formula; case; theory; remark; isotropic part of the ⁴⁷Ti hyperfine tensor [MHz]; ⁴⁷Ti anisotropic hyperfine coupling b (A∥ = a + 2b) [MHz]; e²qQ/h of ⁴⁷Ti [MHz]; asymmetry parameter η; atomic spin population (Voronoi partitioning) [electrons]; atomic s spin population ρ_s (PAW sphere) [electrons]
rutile (titanium dioxide); Mg_{Ti} center, charge -1, spin 1/2, about Cs symmetry, nucleus: Ti with 6 O at 1.85 to 2.10 Å, 2.1 Å from the atom with the most spin; HSE06; this charge is never the stable one; 3.15; -0.19; -13.3; 0.26; -0.022; -0.001